DFT results

Formula & Symmetry & Case & Theory & Remark & Result \\
\hline
cubic Y$_2$O$_3$ & - & biaxially strained by -1.5% in the (001) plane, cell otherwise fixed & DFT-PBE & - & average distance from each atom to its closest neighbor 2.236 angstrom; shortest O–neighbor distance in the first coordination shell 2.231 angstrom; longest O–neighbour distance in the first coordination sphere 2.333 angstrom \\
FeVSe$_2$Te$_2$ & - & nanosheet, using the FeVS$_2$Te$_2$ cell parameters & DFT-PBEsol & doubtful & average distance from each atom to its closest neighbor 2.437 angstrom; z$_{max}$ − z$_{min}$ of the atomic positions 3.446 angstrom; average distance from the Se site to its 3 nearest neighbors 2.403 angstrom \\
GeTiO$_4$ & #216 & using the GeSiO$_4$ cell parameters & DFT-PBE & - & average distance from each atom to its closest neighbor 1.654 angstrom; average distance from the Ti site to its 4 nearest neighbors 1.699 angstrom \\
Mg$_3$Cd$_4$O$_7$ & #160 & using the Mg$_3$Zn$_4$O$_7$ cell parameters & DFT-PBE & - & average distance from each atom to its closest neighbor 1.967 angstrom; average distance from the Cd site to its 4 nearest neighbors 2.077 angstrom \\
MgSnO$_3$ & #155 & using the CdSnO$_3$ cell parameters & DFT-PBEsol & - & average distance from each atom to its closest neighbor 2.140 angstrom; average distance from the Mg site to its 6 nearest neighbors 2.257 angstrom \\
PtSe$_2$ & - & nanosheet, +2.4% in-plane biaxial strain & DFT-PBE & - & average distance from each atom to its closest neighbor 2.548 angstrom; z$_{max}$ − z$_{min}$ of the atomic positions 2.519 angstrom; shortest Se–neighbor distance in the first coordination shell 2.548 angstrom; longest Se–neighbour distance in the first coordination sphere 2.548 angstrom \\
Tl2ZnTiS4 & C2/m & shear strain of +1.5% between the [100] and [010] directions & DFT-PBE & - & average distance from each atom to its closest neighbor 2.583 angstrom; shortest Zn–neighbor distance in the first coordination shell 2.441 angstrom; longest Zn–neighbour distance in the first coordination sphere 2.459 angstrom \\
AlTaO4 & Cmc21 & on the lattice of ScTaO4 & DFT-PBEsol & - & average distance from each atom to its closest neighbor 1.852 angstrom; average distance from the Al site to its 7 nearest neighbors 2.267 angstrom \\
ZrSn$_3$S$_8$ & #166 & uniaxial [0001] strain of -3%, laterally clamped & DFT-PBE & - & average distance from each atom to its closest neighbor 2.588 angstrom; shortest S–neighbor distance in the first coordination shell 2.581 angstrom; longest S–neighbour distance in the first coordination sphere 2.597 angstrom \\
HfSeTe & #12 & uniaxial [010] strain of -1.5%, laterally clamped & PBE+D3(BJ) & - & average distance from each atom to its closest neighbor 2.725 angstrom; shortest Te–neighbor distance in the first coordination shell 2.878 angstrom; longest Te–neighbour distance in the first coordination sphere 2.885 angstrom \\
La2TiO5 & Pnma & +2.4% uniaxial strain along [100], other dimensions held & DFT-r2SCAN & - & average distance from each atom to its closest neighbor 2.083 angstrom; shortest Ti–neighbor distance in the first coordination shell 1.794 angstrom; longest Ti–neighbour distance in the first coordination sphere 2.032 angstrom \\
TeSe$_5$ & #1 & uniaxial [001] strain of -3%, laterally clamped & DFT-PBEsol & - & average distance from each atom to its closest neighbor 2.488 angstrom; shortest Se–neighbor distance in the first coordination shell 2.445 angstrom; longest Se–neighbour distance in the first coordination sphere 2.643 angstrom \\
PbS & - & nanosheet, using the PbSe cell parameters & DFT-PBEsol & - & average distance from each atom to its closest neighbor 2.633 angstrom; z$_{max}$ − z$_{min}$ of the atomic positions 2.697 angstrom; average distance from the S site to its 5 nearest neighbors 2.973 angstrom \\
Hf$_2$AgCd & #99 & biaxially strained by +3% in the (001) plane, cell otherwise fixed & DFT-PBE & - & average distance from each atom to its closest neighbor 3.037 angstrom; shortest Ag–neighbor distance in the first coordination shell 3.005 angstrom; longest Ag–neighbour distance in the first coordination sphere 3.295 angstrom \\
cubic Na$_3$SbS$_4$ & - & shear strain of +2.25% between the [001] and [110] directions & DFT-PBEsol & - & average distance from each atom to its closest neighbor 2.557 angstrom; shortest Na–neighbor distance in the first coordination shell 2.886 angstrom; longest Na–neighbour distance in the first coordination sphere 2.946 angstrom \\
CdCoF$_4$ & #65 & shear strain of +1.5% between the [001] and [100] directions & DFT-PBEsol & - & average distance from each atom to its closest neighbor 2.054 angstrom; shortest Co–neighbor distance in the first coordination shell 1.985 angstrom; longest Co–neighbour distance in the first coordination sphere 2.077 angstrom \\
In$_6$AsSb$_5$ & #156 & biaxially strained by +3% in the (0001) plane, cell otherwise fixed & DFT-r2SCAN & - & average distance from each atom to its closest neighbor 2.835 angstrom; shortest Sb–neighbor distance in the first coordination shell 2.867 angstrom; longest Sb–neighbour distance in the first coordination sphere 2.885 angstrom \\
In$_3$Ga$_4$P$_7$ & #160 & biaxially strained by -4.5% in the (0001) plane, cell otherwise fixed & DFT-PBEsol & - & average distance from each atom to its closest neighbor 2.342 angstrom; shortest P–neighbor distance in the first coordination shell 2.296 angstrom; longest P–neighbour distance in the first coordination sphere 2.483 angstrom \\
In$_3$PSb$_2$ & #139 & uniaxial [100] strain of +1.6%, laterally clamped & DFT-r2SCAN & - & average distance from each atom to its closest neighbor 2.837 angstrom; shortest Sb–neighbor distance in the first coordination shell 2.978 angstrom; longest Sb–neighbour distance in the first coordination sphere 3.204 angstrom \\
SnBiSbS$_4$ & #160 & using the SnBiSbSe$_4$ cell parameters & rev-vdW-DF2 & - & average distance from each atom to its closest neighbor 2.782 angstrom; average distance from the S site to its first coordination shell 2.845 angstrom \\
PtCu$_3$ & #12 & shear strain of +4.5% between the [100] and [010] directions & DFT-PBEsol & - & average distance from each atom to its closest neighbor 2.504 angstrom; shortest Pt–neighbor distance in the first coordination shell 2.556 angstrom; longest Pt–neighbour distance in the first coordination sphere 2.720 angstrom \\
PtTi3GeSi3 & Pm & on the lattice of PtNi3GeSi3 & DFT-PBE & - & average distance from each atom to its closest neighbor 2.440 angstrom; average distance from the Ti site to its 10 nearest neighbors 2.588 angstrom \\
ScGaAl$_2$N$_4$ & #6 & uniaxial [010] strain of +2.25%, laterally clamped & DFT-PBEsol & - & average distance from each atom to its closest neighbor 1.929 angstrom; shortest Sc–neighbor distance in the first coordination shell 2.036 angstrom; longest Sc–neighbour distance in the first coordination sphere 2.139 angstrom \\
GaAlO$_3$ & #1 & using the InAlO$_3$ cell parameters & DFT-PBE & - & average distance from each atom to its closest neighbor 1.857 angstrom; average distance from the Ga site to its first coordination shell 2.084 angstrom \\
InGa$_5$Se$_4$S$_2$ & #8 & biaxially strained by +3.6% in the (100) plane, cell otherwise fixed & PBE+D3(BJ) & - & average distance from each atom to its closest neighbor 2.458 angstrom; shortest In–neighbor distance in the first coordination shell 2.545 angstrom; longest In–neighbour distance in the first coordination sphere 2.669 angstrom \\
NbV$_3$S$_4$Se$_4$ & #156 & using the NbMo$_3$S$_4$Se$_4$ cell parameters & PBE+D3(BJ) & - & average distance from each atom to its closest neighbor 2.433 angstrom; average distance from the V site to its 6 nearest neighbors 2.442 angstrom \\
Pd$_5$Cu$_2$ & #12 & shear strain of +5.4% between the [100] and [010] directions & DFT-PBE & - & average distance from each atom to its closest neighbor 2.619 angstrom; shortest Pd–neighbor distance in the first coordination shell 2.592 angstrom; longest Pd–neighbour distance in the first coordination sphere 2.870 angstrom \\
K$_2$Se & #225 & using the K$_2$S cell parameters & DFT (LDA) & - & average distance from each atom to its closest neighbor 3.118 angstrom; average distance from the Se site to its 8 nearest neighbors 3.118 angstrom \\
A15 Mo$_3$Ge & - & using the Mo$_3$Si cell parameters & DFT-r2SCAN & - & average distance from each atom to its closest neighbor 2.518 angstrom; average distance from the Ge site to its 12 nearest neighbors 2.734 angstrom \\
SmSbTe & #129 & shear strain of +1.5% between the [110] and [001] directions & DFT-PBEsol & - & average distance from each atom to its closest neighbor 3.099 angstrom; shortest Te–neighbor distance in the first coordination shell 3.132 angstrom; longest Te–neighbour distance in the first coordination sphere 3.241 angstrom \\
V$_3$Pb & #194 & biaxially strained by +1% in the (0001) plane, cell otherwise fixed & DFT-r2SCAN & - & average distance from each atom to its closest neighbor 2.605 angstrom; shortest V–neighbor distance in the first coordination shell 2.505 angstrom; longest V–neighbour distance in the first coordination sphere 3.282 angstrom \\
KScTi$_2$O$_6$ & #38 & using the KScZr$_2$O$_6$ cell parameters & DFT-PBE & - & average distance from each atom to its closest neighbor 1.963 angstrom; average distance from the Ti site to its 6 nearest neighbors 2.128 angstrom \\